Computed values

InGaZnO4 (R3m) with W on 6.25% of the Zn sites (7.7×10²⁰ cm⁻³), crystal with Ga and Zn in separate layers, periodic array of neutral dopants, at the undoped r2SCAN lattice, site symmetry 3m, no spin-orbit coupling | r2SCAN (remark: not checked against measurements) | band-center energy of the second-lowest W d level in the minority-spin conduction band, referenced to the VBM: 5.00 eV | band bottom of the second-lowest minority spin W d resonance in the conduction band relative to E$_V$: 4.92 eV | top of the second-lowest minority-channel W d-like state in the conduction band above the VB edge: 5.11 eV | occupation of the second-lowest minority-spin W d level in the CB: 0.0 % | share of the second-lowest minority-spin W d level in the conduction band residing on W: 50 %